{"formula": "a-InGaZnO4", "case": "Ga atom (bonded to 4 O; 2.86 Å from the defect) at interstitial H (charge +1; as a hydroxyl; nearest metals Ga at 2.4 Å, In at 2.6 Å, Ga at 2.8 Å, Ga at 2.9 Å and Zn at 3.0 Å)", "xc": "HSE06 on r2SCAN geometries", "remark": "such values missed their lab check; a learned potential made the glass; includes a lasting rearrangement of the glass", "⁷¹Ga QCC (C_Q) [MHz]": 25.2}